Ta3Pt4 (#139) was studied in r²SCAN, where its softest optical mode frequency at q = 0 (negative if unstable) equals 70.42 cm⁻¹.

Sr4PbO5 (#79) was studied in r2SCAN+rVV10 (remark: doubtful: it includes the strain energy of another functional's geometry), where its formation energy per atom equals -2.72 eV atom⁻¹.

ordered Ba0.25Sr0.75S (#123) was studied in LDA, where its cell volume per atom equals 27.1 Å³/atom.

Rb2Li2GeO4 (C2/m) was studied in PBEsol, where its harmonic average of the effective mass of holes over crystal directions equals 1.920 mₑ, its VRH shear modulus G equals 42.52 GPa, its Young's modulus (Voigt–Reuss–Hill average) equals 106.6 GPa, its Poisson's ratio (Voigt–Reuss–Hill average) equals 0.253 and its vL (polycrystal) equals 5.167 km s⁻¹.